Computed values

LiBeAs(11-20) (P6₃mc), 5.8 Å thick by r²SCAN+D4 -> theoretical lowest direct band-gap energy E_dir 1.264 eV
CrRh₂, (10-10) surface slab, approximately 12 Å thick, with Pt on the outermost Rh sites by DFT (PBEsol) -> electronic density of states near the Fermi level (within about 0.2 eV) 1.255 states/eV per atom, spin polarization P close to the Fermi level 8.32 %, largest atomic spin magnetic moment 2.279 μB
YAu₈Al₂(110) (C2/m), 8.1 Å thick by HSE06 hybrid DFT -> work function 4.85 eV
Ni₄Au₂Sn₇, (001) surface slab, approximately 8 Å thick, indexed in the ordered unit cell, with In on the outermost Sn sites by OFR2 -> theoretical band-gap energy 0.00 eV
Zr3GaO (Cmcm), (100) surface, 5.2 Å film by DFT (PBEsol) -> work function 3.42 eV
C54-TiSi₂, Ni_Ti, 1 out of 12 by DFT-LDA (remark: doubtful: it includes the strain energy of another functional's geometry) -> substitution energy 2.20 eV
Cd₄SSeTe₂ (I-42m), As_S, 1 out of 4 by r2SCAN meta-GGA -> lattice parameter a 6.255 Å, unit cell dimension c 12.74 Å, ⟨d⟩ from the doped site to its 4 NNs 2.595 Å, ΔV/V (per-atom volumes) 0.476 %
Cs₂CdNiF₆ (Fm-3m) by HSE06 hybrid DFT (remark: not the ground state) -> theoretical band-gap energy 5.53 eV
MgGa₂Se₂Te₂ (C2) by HSE06 hybrid DFT -> bulk modulus B0 33 GPa
HfSn2PtSe8, Ga substituting for Sn (site 2 of 2) in a sheet, 1 in 6 by DFT (PBEsol) -> substitution energy 0.43 eV
BaMg₂Ge₂, (100) surface slab, approximately 9 Å thick, with Cd on the outermost Mg sites by vdW-DF3-opt2 -> theoretical band-gap energy 0.00 eV
MgScAu₂(110) (Fm-3m), 14.0 Å thick by r²SCAN+SOC -> work function 3.84 eV
MgRu2Ge2 (I4/mmm), (100) surface, 4.2 Å film by r²SCAN+SOC -> work function 4.55 eV
IrGeP (Pmn21), neutral Ge vacancy, 24-atom cell, from the pure elements by DFT (PBEsol) -> energy of formation 2.90 eV
Nb2PtPd9 (P4/mmm), neutral Pt-on-Pd antisite (site 3 of 4), 24-atom cell by HSE06 hybrid DFT -> electronic density of states near the Fermi level (within about 0.4 eV) 0.311 states/eV per atom
Ti₂RhN(11-20) (R-3m), 8.7 Å thick by HISS -> electronic density of states near the Fermi level (within about 0.2 eV) 0.554 states/eV per atom
HfTi₃C₂As₂(11-20) (P3m1), 4.8 Å thick by DFT (PBEsol) -> surface formation energy 2.32 J m⁻²
Ba₂CaRuO₆ (I4/m), neutral V_O (site 1 of 2), 30 atoms/cell by r2SCAN meta-GGA (remark: not the ground state) -> electronic density of states near the Fermi level (within about 0.4 eV) 0.430 states/eV per atom, spin polarization P close to the Fermi level 36.83 %, net magnetic moment of the simulation cell (spin only) 5.562 μB, largest atomic spin magnetic moment 1.891 μB
Mo₄NiCuAl₁₀ (Pmmm), neutral V_Mo (site 1 of 3), supercell size: 32 atoms, reference: pure elements by HSE06 hybrid DFT (remark: doubtful: it includes the strain energy of another functional's geometry) -> energy of formation 2.01 eV
Nb3B4 (C2/m), Ag substituting for Nb (12-fold site), 1 in 15 by PET-MAD-S 1.6 (machine-learned potential) -> substitution energy 5.08 eV
Rb₂H₂Te(010) (C2/c), 8.9 Å thick by r2SCAN meta-GGA -> surface formation energy 0.21 J m⁻²
MgCd2Sc3Ta3 (Fmm2) by PET-OMat-S (machine-learned potential) -> formation enthalpy 0.04 eV per atom
CaOF (C2/m), P_O, 1 out of 8 by rMS-RPBEl -> net magnetic moment of the simulation cell (spin only) 1 μB, largest atomic spin magnetic moment 0.287 μB
HfTaNb (P3m1) by HSE06 hybrid DFT -> electronic density of states near the Fermi level (within about 0.2 eV) 1.044 states/eV per atom, mean Fermi velocity ⟨vF⟩ 3.739 10⁵ m/s
rutile SnO₂ (P4₂/mnm), Ru_Sn, 1 out of 8 by DD-PBE0 -> theoretical largest gap near EF 3.166 eV, theoretical ε(lowest unoccupied) − ε(highest occupied) 3.166 eV, net magnetic moment of the simulation cell (spin only) 2 μB, largest atomic spin magnetic moment 1.365 μB; vs observed: SnO2 (P42/mnm): band gap = 3.6 eV (n-type)
MgScPtCu (F-43m) by r2SCAN meta-GGA -> electronic density of states near the Fermi level (within about 0.4 eV) 0.534 states/eV per atom
HfNbWC₃ (P3m1) by DFT-LDA -> electronic density of states near the Fermi level (within about 0.4 eV) 0.340 states/eV per atom
KLiS(11-20) (P6₃/mmc), 4.2 Å thick by r2SCAN meta-GGA -> theoretical lowest direct band-gap energy E_dir 2.550 eV
PtSSe (R-3m), isolated sheet, 1 ML by r²SCAN+rVV10 (remark: doubtful) -> conduction band minimum below the vacuum level 4.13 eV
delafossite CuAlO₂ (R-3m) by PBEsol+DMFT -> largest lasting magnetic moment of any d shell in the paramagnetic regime 0.000 μB, instantaneous d-shell moment (maximum over sites) 0.365 μB
CaNi₂AlGa (F222) by MACE-MPA-0 (machine-learned potential) -> mean atomic volume 16.9 Å³ per atom
MnBiS₂Br(100) (C2/m), 6.2 Å thick by HISS (remark: not the ground state) -> total magnetic moment per atom 1.00 μB per atom